crystal	space group	system	theory	remark	result
Sc₂HfS₅	Cmcm, #63	electron transport	HSE06 + spin-orbit coupling	-	Seebeck coefficient α for a doping density of 1e+18/cm³ at room temperature -517 μV/K; Seebeck coefficient α for a doping density of 1e+19/cm³ at room temperature -321 μV/K; Seebeck coefficient α for a doping density of 1e+20/cm³ at room temperature -144 μV/K; Seebeck coefficient α for a doping density of 1e+21/cm³ at room temperature -78 μV/K
Cu₂P₇	C2/m, #12	electron transport	HSE06 + spin-orbit coupling	-	Seebeck coefficient α for a doping density of 1e+18/cm³ at room temperature -488 μV/K; Seebeck coefficient α for a doping density of 1e+19/cm³ at room temperature -296 μV/K; Seebeck coefficient α for a doping density of 1e+20/cm³ at room temperature -136 μV/K; Seebeck coefficient α for a doping density of 1e+21/cm³ at room temperature -30 μV/K
alpha-SrGe(PO₄)₂	-	holes	r2SCAN + spin-orbit coupling	-	Seebeck coefficient α for a doping density of 1e+18/cm³ at room temperature 634 μV/K; Seebeck coefficient α for a doping density of 1e+19/cm³ at room temperature 437 μV/K; Seebeck coefficient α for a doping density of 1e+20/cm³ at room temperature 247 μV/K; Seebeck coefficient α for a doping density of 1e+21/cm³ at room temperature 104 μV/K
Ba2Pb	Pnma	electrons	r2SCAN + spin-orbit coupling	The undoped crystal's own electrons and holes change the coefficient by 10 μV/K or more up to 10¹⁸ per cm³ at 300 K, up to 10¹⁹ at 600 K and up to 10²⁰ at 900 K, and the second set's often at heavier doping and lower temperature too. Those values hang on the gap, and on giving electrons and holes the same relaxation time. r2SCAN usually makes a gap too narrow. HSE06 gives these bands a gap of 0.28 eV	Seebeck coefficient α for a doping density of 1e+18/cm³ at room temperature -282 μV/K; Seebeck coefficient α for a doping density of 1e+19/cm³ at room temperature -166 μV/K; Seebeck coefficient α for a doping density of 1e+20/cm³ at room temperature -59 μV/K; Seebeck coefficient α for a doping density of 1e+21/cm³ at room temperature -34 μV/K
BiGaS3	Ama2	electrons	r2SCAN + spin-orbit coupling	-	Seebeck coefficient α for a doping density of 1e+18/cm³ at room temperature -408 μV/K; Seebeck coefficient α for a doping density of 1e+19/cm³ at room temperature -217 μV/K; Seebeck coefficient α for a doping density of 1e+20/cm³ at room temperature -83 μV/K; Seebeck coefficient α for a doping density of 1e+21/cm³ at room temperature -43 μV/K
rock-salt CsH	Fm-3m	electrons	HSE06 + spin-orbit coupling	-	Seebeck coefficient α for a doping density of 1e+18/cm³ at room temperature -512 μV/K; Seebeck coefficient α for a doping density of 1e+19/cm³ at room temperature -316 μV/K; Seebeck coefficient α for a doping density of 1e+20/cm³ at room temperature -138 μV/K; Seebeck coefficient α for a doping density of 1e+21/cm³ at room temperature -36 μV/K
Y2Ag2Te3Se	Cm	electrons	HSE06 + spin-orbit coupling	-	Seebeck coefficient α for a doping density of 1e+18/cm³ at room temperature -500 μV/K; Seebeck coefficient α for a doping density of 1e+19/cm³ at room temperature -302 μV/K; Seebeck coefficient α for a doping density of 1e+20/cm³ at room temperature -117 μV/K; Seebeck coefficient α for a doping density of 1e+21/cm³ at room temperature -39 μV/K
ThOSe	P4/nmm	electrons	HSE06 + spin-orbit coupling	-	Seebeck coefficient α for a doping density of 1e+18/cm³ at room temperature -394 μV/K; Seebeck coefficient α for a doping density of 1e+19/cm³ at room temperature -204 μV/K; Seebeck coefficient α for a doping density of 1e+20/cm³ at room temperature -62 μV/K
SiS	Cmc2₁, #36	holes	HSE06 + spin-orbit coupling	-	Seebeck coefficient α for a doping density of 1e+18/cm³ at room temperature 457 μV/K; Seebeck coefficient α for a doping density of 1e+19/cm³ at room temperature 262 μV/K; Seebeck coefficient α for a doping density of 1e+20/cm³ at room temperature 96 μV/K; Seebeck coefficient α for a doping density of 1e+21/cm³ at room temperature 24 μV/K
half-Heusler NbIrSn	-	electron transport	r2SCAN + spin-orbit coupling	The undoped crystal's own electrons and holes change the coefficient by 10 μV/K or more up to 10¹⁸ per cm³ at 900 K, and the second set's often at heavier doping and lower temperature too. Those values hang on the gap, and on giving electrons and holes the same relaxation time. HSE06 gives these bands a gap of 1.24 eV	Seebeck coefficient α for a doping density of 1e+18/cm³ at room temperature -435 μV/K; Seebeck coefficient α for a doping density of 1e+19/cm³ at room temperature -242 μV/K; Seebeck coefficient α for a doping density of 1e+20/cm³ at room temperature -88 μV/K; Seebeck coefficient α for a doping density of 1e+21/cm³ at room temperature -28 μV/K
Zn₂TiO₄	Fd3̄m, #227	electron transport	r2SCAN + spin-orbit coupling	-	Seebeck coefficient α for a doping density of 1e+18/cm³ at room temperature -830 μV/K; Seebeck coefficient α for a doping density of 1e+19/cm³ at room temperature -632 μV/K; Seebeck coefficient α for a doping density of 1e+20/cm³ at room temperature -434 μV/K; Seebeck coefficient α for a doping density of 1e+21/cm³ at room temperature -238 μV/K
Ag₃Ga(PO₄)₂	C2/m, #12	holes	HSE06 + spin-orbit coupling	-	Seebeck coefficient α for a doping density of 1e+18/cm³ at room temperature 741 μV/K; Seebeck coefficient α for a doping density of 1e+19/cm³ at room temperature 543 μV/K; Seebeck coefficient α for a doping density of 1e+20/cm³ at room temperature 346 μV/K; Seebeck coefficient α for a doping density of 1e+21/cm³ at room temperature 154 μV/K
AgPdRhO₄	Imma, #74	electron transport	r2SCAN + spin-orbit coupling	The undoped crystal's own electrons and holes change the coefficient by 10 μV/K or more up to 10¹⁸ per cm³ at 300 K, up to 10¹⁹ at 600 K and up to 10²⁰ at 900 K, and the second set's often at heavier doping and lower temperature too. Those values hang on the gap, and on giving electrons and holes the same relaxation time. r2SCAN usually makes a gap too narrow. HSE06 gives these bands a gap of 1.21 eV	Seebeck coefficient α for a doping density of 1e+18/cm³ at room temperature -406 μV/K; Seebeck coefficient α for a doping density of 1e+19/cm³ at room temperature -267 μV/K; Seebeck coefficient α for a doping density of 1e+20/cm³ at room temperature -141 μV/K; Seebeck coefficient α for a doping density of 1e+21/cm³ at room temperature -65 μV/K
TiSe₅	Cmcm, #63	holes	r2SCAN + spin-orbit coupling	The undoped crystal's own electrons and holes change the coefficient by 10 μV/K or more up to 10¹⁹ per cm³ at 300 K, up to 10¹⁹ at 600 K and up to 10²⁰ at 900 K, and the second set's often at heavier doping and lower temperature too. Those values, of which some even have their sign reversed, hang on the gap, and on giving electrons and holes the same relaxation time. r2SCAN usually makes a gap too narrow. HSE06 gives these bands a gap of 0.13 eV	Seebeck coefficient α for a doping density of 1e+18/cm³ at room temperature 44 μV/K; Seebeck coefficient α for a doping density of 1e+19/cm³ at room temperature 172 μV/K; Seebeck coefficient α for a doping density of 1e+20/cm³ at room temperature 43 μV/K
SrBiO₂(NO₃)	Cm, #8	electron transport	r2SCAN + spin-orbit coupling	-	Seebeck coefficient α for a doping density of 1e+18/cm³ at room temperature -628 μV/K; Seebeck coefficient α for a doping density of 1e+19/cm³ at room temperature -430 μV/K; Seebeck coefficient α for a doping density of 1e+20/cm³ at room temperature -240 μV/K; Seebeck coefficient α for a doping density of 1e+21/cm³ at room temperature -92 μV/K
Cs2TlBiF6	Fm-3m	electrons	HSE06 + spin-orbit coupling	-	Seebeck coefficient α for a doping density of 1e+18/cm³ at room temperature -389 μV/K; Seebeck coefficient α for a doping density of 1e+19/cm³ at room temperature -200 μV/K; Seebeck coefficient α for a doping density of 1e+20/cm³ at room temperature -64 μV/K
Mg2CdO3	Cc	holes	HSE06 + spin-orbit coupling	-	Seebeck coefficient α for a doping density of 1e+18/cm³ at room temperature 732 μV/K; Seebeck coefficient α for a doping density of 1e+19/cm³ at room temperature 534 μV/K; Seebeck coefficient α for a doping density of 1e+20/cm³ at room temperature 337 μV/K; Seebeck coefficient α for a doping density of 1e+21/cm³ at room temperature 150 μV/K
HgZn2S3	Fdd2	holes	r2SCAN + spin-orbit coupling	-	Seebeck coefficient α for a doping density of 1e+18/cm³ at room temperature 579 μV/K; Seebeck coefficient α for a doping density of 1e+19/cm³ at room temperature 382 μV/K; Seebeck coefficient α for a doping density of 1e+20/cm³ at room temperature 199 μV/K; Seebeck coefficient α for a doping density of 1e+21/cm³ at room temperature 61 μV/K
SrPdP2O7	Imma	holes	HSE06 + spin-orbit coupling	-	Seebeck coefficient α for a doping density of 1e+18/cm³ at room temperature 664 μV/K; Seebeck coefficient α for a doping density of 1e+19/cm³ at room temperature 466 μV/K; Seebeck coefficient α for a doping density of 1e+20/cm³ at room temperature 265 μV/K; Seebeck coefficient α for a doping density of 1e+21/cm³ at room temperature 51 μV/K
Ag₃TaTe₄	P4̄3m, #215	holes	r2SCAN + spin-orbit coupling	-	Seebeck coefficient α for a doping density of 1e+18/cm³ at room temperature 474 μV/K; Seebeck coefficient α for a doping density of 1e+19/cm³ at room temperature 280 μV/K; Seebeck coefficient α for a doping density of 1e+20/cm³ at room temperature 118 μV/K; Seebeck coefficient α for a doping density of 1e+21/cm³ at room temperature 44 μV/K
SrMgF4	Cmcm	electrons	HSE06 + spin-orbit coupling	-	Seebeck coefficient α for a doping density of 1e+18/cm³ at room temperature -422 μV/K; Seebeck coefficient α for a doping density of 1e+19/cm³ at room temperature -230 μV/K; Seebeck coefficient α for a doping density of 1e+20/cm³ at room temperature -78 μV/K
BaMo₂O₅(SeO₃)₂	Cmc2₁, #36	electron transport	r2SCAN + spin-orbit coupling	-	Seebeck coefficient α for a doping density of 1e+18/cm³ at room temperature -638 μV/K; Seebeck coefficient α for a doping density of 1e+19/cm³ at room temperature -440 μV/K; Seebeck coefficient α for a doping density of 1e+20/cm³ at room temperature -245 μV/K; Seebeck coefficient α for a doping density of 1e+21/cm³ at room temperature -74 μV/K
BaCa₂(AsO₄)₂	R3̄, #148	electron transport	HSE06 + spin-orbit coupling	-	Seebeck coefficient α for a doping density of 1e+18/cm³ at room temperature -384 μV/K; Seebeck coefficient α for a doping density of 1e+19/cm³ at room temperature -195 μV/K; Seebeck coefficient α for a doping density of 1e+20/cm³ at room temperature -60 μV/K
α-LiAlH₄	-	holes	HSE06 + spin-orbit coupling	-	Seebeck coefficient α for a doping density of 1e+18/cm³ at room temperature 564 μV/K; Seebeck coefficient α for a doping density of 1e+19/cm³ at room temperature 367 μV/K; Seebeck coefficient α for a doping density of 1e+20/cm³ at room temperature 180 μV/K; Seebeck coefficient α for a doping density of 1e+21/cm³ at room temperature 49 μV/K